At the PBEsol level, BaMg$_{2}$Bi$_{2}$ (P$\bar{3}$m1, No. 164) (on the lattice of SrMg2Bi2) shows a mean nearest-neighbour distance of 3.005 Å and an average nearest-neighbor distance at the 6-coordinate Ba site of 3.436 Å.
According to PBEsol, CsLaTi$_{2}$Se$_{6}$ (P$\bar{6}$m2, No. 187) (on the lattice of CsLaZr2Se6) has a mean nearest-neighbour distance of 2.759 Å and an average nearest-neighbor distance at the 6-coordinate Ti site of 2.574 Å.
According to PBE, a nanosheet of Ge$_{3}$SnO$_{4}$ has a mean nearest-neighbour distance of 1.974 Å, a vertical height h between the lowest and highest atoms of 2.549 Å, an a-axis length of 4.475 Å, a cell length b of 5.309 Å and an average nearest-neighbor distance at the 5-coordinate Ge site of 2.353 Å.
According to PBEsol, In$_{2}$Al$_{2}$P$_{3}$Sb (Amm2, No. 38) (on the lattice of In2Ga2P3Sb) has a mean nearest-neighbour distance of 2.464 Å and an average nearest-neighbor distance at the 4-coordinate Al site of 2.456 Å.
According to PBEsol, Ga$_{2}$O$_{3}$ (R$\bar{3}$, No. 148) (on the lattice of Al2O3) has a mean nearest-neighbour distance of 1.845 Å and an average nearest-neighbor distance at the 6-coordinate Ga site of 1.946 Å.
At the PBEsol level, ZrTiPd$_{2}$Si$_{4}$ (Pm, No. 6) (+1.5% shear strain between [010] and [001]) shows a mean nearest-neighbour distance of 2.472 Å, a shortest Pd–neighbor distance in the first coordination shell of 2.466 Å and a distance from palladium to the furthest atom in its first coordination sphere of 2.754 Å.
According to PBEsol, Bi2O3 (Fdd2) (-1% biaxial strain in the (010) plane) (remark: doubtful) has a mean nearest-neighbour distance of 2.227 Å and a shortest O–neighbor distance in the first coordination shell of 2.222 Å.
According to PBEsol, PtNi$_{2}$ (I4/mmm, No. 139) (on the lattice of FeNi2) has a mean nearest-neighbour distance of 2.390 Å and an average nearest-neighbor distance at the 12-coordinate Pt site of 2.509 Å.
At the r2SCAN level, Mg$_{2}$Cu (Fddd, No. 70) (+2% uniaxial strain along [010], other dimensions held) shows a mean nearest-neighbour distance of 2.683 Å, a shortest Mg–neighbor distance in the first coordination shell of 2.707 Å and a distance from magnesium to the furthest atom in its first coordination sphere of 3.426 Å.
At the PBEsol level, a sheet of AsSbSe2Te shows a mean nearest-neighbour distance of 2.760 Å, a vertical height h between the lowest and highest atoms of 6.914 Å, an a-axis length of 3.950 Å and an average nearest-neighbor distance at the 6-coordinate As site of 2.796 Å.
According to PBEsol, FeB-type TiSi (Pnma) (+3% biaxial strain in the (001) plane, other dimensions held) has a mean nearest-neighbour distance of 2.505 Å, a shortest Si–neighbor distance in the first coordination shell of 2.439 Å and a distance from silicon to the furthest atom in its first coordination sphere of 2.780 Å.
According to PBEsol, CrZrHfN3 (P3m1) (on the lattice of CrTiHfN3) has a mean nearest-neighbour distance of 2.103 Å and an average nearest-neighbor distance at the 6-coordinate Zr site of 2.208 Å.
According to PBE, Pb$_{2}$ZrTiO$_{6}$ (Pmm2, No. 25) (+1.5% shear strain between [001] and [100]) has a mean nearest-neighbour distance of 2.034 Å, a shortest Zr–neighbor distance in the first coordination shell of 1.960 Å and a distance from zirconium to the furthest atom in its first coordination sphere of 2.126 Å.
According to r2SCAN+rVV10, PdN$_{6}$H$_{12}$O$_{4}$ (C2/m, No. 12) (+3.6% biaxial strain in the (001) plane, other dimensions held) has a mean nearest-neighbour distance of 1.120 Å, a shortest H–neighbor distance in the first coordination shell of 1.017 Å and a distance from hydrogen to the furthest atom in its first coordination sphere of 1.019 Å.
At the r2SCAN level, Cr$_{2}$SbTe (P$\bar{6}$m2, No. 187) (+2.4% biaxial strain in the (0001) plane, other dimensions held) shows a mean nearest-neighbour distance of 2.851 Å, a shortest Te–neighbor distance in the first coordination shell of 2.892 Å and a distance from tellurium to the furthest atom in its first coordination sphere of 2.892 Å.
According to r2SCAN, NbMo (Cmm2, No. 35) (-1.5% biaxial strain in the (001) plane, other dimensions held) has a mean nearest-neighbour distance of 2.729 Å, a shortest Mo–neighbor distance in the first coordination shell of 2.675 Å and a distance from molybdenum to the furthest atom in its first coordination sphere of 3.199 Å.
According to r2SCAN+rVV10, Pb$_{4}$As$_{2}$S$_{5}$Te$_{2}$ (R$\bar{3}$m, No. 166) (on the lattice of Pb4Sb2S5Te2) has a mean nearest-neighbour distance of 2.918 Å and an average nearest-neighbor distance at the 6-coordinate As site of 2.857 Å.
According to PBEsol, Hf$_{2}$CN (R$\bar{3}$m, No. 166) (+1% biaxial strain in the (0001) plane, other dimensions held) has a mean nearest-neighbour distance of 2.286 Å, a shortest C–neighbor distance in the first coordination shell of 2.282 Å and a distance from carbon to the furthest atom in its first coordination sphere of 2.282 Å.
At the PBE level, Ga3ScO6 (R3) (on the lattice of Ga3AlO6) shows a mean nearest-neighbour distance of 1.916 Å and an average nearest-neighbor distance at the 6-coordinate Sc site of 2.078 Å.
At the r2SCAN level, L12 AgPt3 (Pm-3m) (-4.5% uniaxial strain along [001], other dimensions held) shows a mean nearest-neighbour distance of 2.746 Å, a shortest Ag–neighbor distance in the first coordination shell of 2.746 Å and a distance from silver to the furthest atom in its first coordination sphere of 2.809 Å.
According to r2SCAN, NbO$_{2}$ (I4$_{1}$/amd, No. 141) (+1% uniaxial strain along [110], other dimensions held) has a mean nearest-neighbour distance of 2.017 Å, a shortest O–neighbor distance in the first coordination shell of 2.017 Å and a distance from oxygen to the furthest atom in its first coordination sphere of 2.148 Å.
At the r2SCAN level, ScTaCdAs (Pmmn, No. 59) (on the lattice of ScTaZnAs) shows a mean nearest-neighbour distance of 2.550 Å and an average nearest-neighbor distance at the 6-coordinate Cd site of 2.783 Å.
According to PBEsol, Au$_{2}$In$_{3}$ (C2/m, No. 12) (on the lattice of Cu2In3) has a mean nearest-neighbour distance of 2.759 Å and an average nearest-neighbor distance at the 6-coordinate Au site of 2.766 Å.
According to PBE, Ga$_{2}$AlP$_{3}$ (Imm2, No. 44) (+2.25% shear strain between [001] and [100]) has a mean nearest-neighbour distance of 2.373 Å, a shortest Al–neighbor distance in the first coordination shell of 2.370 Å and a distance from aluminum to the furthest atom in its first coordination sphere of 2.392 Å.